{"compound": "Zr3TaS8", "space_group": "R-3m", "system": "neutral S(i), 24-atom supercell, elemental reference states", "method": "PET-OMAD-S (machine-learned potential)", "remark": "doubtful: it includes the strain energy of another functional's geometry", "formation energy [eV]": 0.8}
{"compound": "WRuNi2", "space_group": "I-4m2", "system": "Au substituting for Ru, 1 in 8", "method": "DFT-r2SCAN", "near-Fermi-level density of states (DOS, window half-width ≈ 0.4 eV) [states/eV per atom]": 0.848}
{"compound": "La5As4Bi (11-20)", "space_group": "R-3m", "system": "8.7 Å thick", "method": "DFT-PBEsol", "remark": "doubtful: the gap is so narrow that the bands may be crossed or inverted", "theoretical minimum direct energy gap [eV]": 0.161}
{"compound": "CmSe2", "space_group": "P4/nmm", "system": "As(Se) (8-fold site), 1 of 16 replaced", "method": "DFT-HSE06", "remark": "doubtful", "total spin moment per cell [μ_B]": 55.16}
{"compound": "RuPt", "space_group": "P4/mmm", "system": "(110) surface, 9.5 Å film", "method": "vdW-DF3-opt1", "workfunction [eV]": 5.5}
{"compound": "Sb4SeTe5 (100)", "space_group": "Imm2", "system": "8.7 Å thick", "method": "AM05", "remark": "doubtful: it includes the strain energy of another functional's geometry", "surface energy [J m-2]": 0.2}
{"compound": "AuCu7Sn8", "space_group": "P2/m", "method": "DFT-PBEsol", "near-Fermi-level density of states (DOS, window half-width ≈ 0.4 eV) [states/eV per atom]": 0.330}
{"compound": "PbCd3SSe3", "space_group": "Pmm2", "system": "Sb(Pb), 1 of 4 replaced", "method": "DFT-r2SCAN", "theoretical largest gap near EF [eV]": 0.785, "theoretical highest occupied to lowest unoccupied eigenvalue gap [eV]": 0.785}
{"compound": "CoPd4Al5", "space_group": "P4/mmm", "system": "(110) surface, 8.5 Å film", "method": "DFT-r2SCAN", "remark": "doubtful", "surface energy [J m-2]": 1.5}
{"compound": "MgCdZn4O6", "space_group": "P3", "system": "Ga(Zn) (site 1 of 2), 1 of 12 replaced", "method": "DFT-HSE06", "remark": "doubtful: it includes the strain energy of another functional's geometry", "ΔE_sub [eV]": -0.2}
{"compound": "Mg3Zn5O8", "space_group": "R3m", "system": "neutral Zn vacancy (site 4 of 5), 48-atom cell, from the pure elements", "method": "DFT-r2SCAN", "formation energy [eV]": 6.1}
{"compound": "Ti8NiIrCo2", "space_group": "I4/mmm", "method": "PBEsol+DMFT", "largest paramagnetic-state d-shell local moment at long times [μ_B]": 0.285, "largest instantaneous d-electron local moment [μ_B]": 1.647, "QP mass enhancement": 1.310}
{"compound": "RhCo2Ni3Al6", "space_group": "Amm2", "system": "neutral Al-on-Ni antisite (site 2 of 3), 24-atom cell", "method": "DFT-HSE06", "remark": "doubtful: the cells may be in different spin or electronic states, so their differences needn't come from the stated change", "near-Fermi-level density of states (DOS, window half-width ≈ 0.4 eV) [states/eV per atom]": 0.238}
{"compound": "K3ReC4N4O2", "space_group": "P-1", "system": "neutral N-on-C antisite (site 1 of 2), 28-atom cell", "method": "AM05", "total spin moment per cell [μ_B]": 1, "maximum spin magnetic moment on a single atom [μ_B]": 0.222}
{"compound": "TaW5Mo2", "space_group": "Pbam", "system": "neutral Vac(W) (site 3 of 3), periodic cell with 32 atoms", "method": "r2SCAN+SOC", "near-Fermi-level density of states (DOS, window half-width ≈ 0.4 eV) [states/eV per atom]": 0.470}
{"compound": "SrRh2Zn2", "space_group": "Fmmm", "method": "DFT-PBEsol", "near-Fermi-level density of states (DOS, window half-width ≈ 0.4 eV) [states/eV per atom]": 0.609}
{"compound": "Ca2AsI", "space_group": "R-3m", "system": "(11-20) surface, 4.3 Å film", "method": "r2SCAN+rVV10", "theoretical minimum direct energy gap [eV]": 1.883}
{"compound": "CsHgInCl6", "space_group": "P312", "method": "DFT-PBEsol", "conduction-band effective mass [m_e]": 0.64}
{"compound": "ScFeCo2Sb2", "space_group": "Pmn21", "system": "Ru(Fe), 1 of 4 replaced", "method": "r2SCAN+rVV10", "remark": "doubtful: it includes the strain energy of another functional's geometry", "ΔE_sub [eV]": 0.0}
{"compound": "Sr5TaSb3O15", "space_group": "P3m1", "method": "DFT-HSE06", "ρ [g/cm3]": 6.350, "nearest-neighbor distance averaged over all atoms [angstrom]": 2.052, "unit cell dimension a [angstrom]": 5.657, "c [angstrom]": 11.55, "average nearest-neighbor distance around Ta (CN = 3) [angstrom]": 1.935, "average nearest-neighbor distance around Sb (CN = 3) [angstrom]": 1.911}
{"compound": "K2LiInAs2 (110)", "space_group": "Cmce", "system": "4.9 Å thick", "method": "PBEsol+D3(BJ)", "ionization potential (IP) [eV]": 2.9}
{"compound": "V3C2", "space_group": "R-3c", "system": "(0001) surface, 9.1 Å film", "method": "PET-OMat-S (machine-learned potential)", "surface energy [J m-2]": 3.1}
{"compound": "CaMg2Cu4", "system": "(100) film, about 8 Å thick (on the ordered crystal's own axes), with Au for the outermost Cu", "method": "vdW-DF3-opt1", "workfunction [eV]": 4.4}
{"compound": "SrSiAs2", "space_group": "I-42d", "system": "(110) surface, 12.6 Å film", "method": "DFT-r2SCAN", "ionization potential (IP) [eV]": 4.2}